r²SCAN gives Mg3W2Mo3N10 (R3m, rhombohedral) a K_0 of 291 GPa.

r2SCAN+U predicts that Pb4Fe2Cr3Sb3O16 (Cm, monoclinic) has a K_0 of 61 GPa.